Calculated properties

crystal; system; method; remark; polar displacement at the film center normalized to the bulk value (along the bulk polar direction) [%]; absolute in-plane polar displacement of the cations with respect to the anions at mid-film [Å]; relative cation–anion displacement at the centre of the film (positive for cations shifted towards the positive surface) [Å]
freestanding (111)-oriented ZrO₂ thin film 5 cation layers thick, cut from the ferroelectric orthorhombic Pca2_1 phase; polar axis ∥ c, 1 O_ads (peroxide)/46 Å² on each face; r2SCAN+rVV10; "not checked against measurements; it may have no barrier to the lower form; only metastable"; 72; 0.210; 0.063
freestanding (111)-oriented HfO₂ thin film 5 cation layers thick, cut from the ferroelectric orthorhombic Pca2_1 phase; polar along c, F⁻ addition (positive face) paired with O-to-F exchange (negative face), 1 of each per cell, in-plane area 45 Å²; r2SCAN+rVV10; not checked against measurements; 102; 0.232; 0.180